Computed values

[r²SCAN] PbTaF7 [P21/m]: density = 7.12 g/cm³, energy above competing phases = -83 meV/atom, cohesive energy = 5.13 eV/atom